Calculated properties

DFT-r2SCAN gives InSn2V9 (space group P4/mmm) a volume of 15.6 Å³/atom.
r²SCAN+rVV10 gives Bi3GaTe6 (space group C2/m) a volume of 34.5 Å³/atom.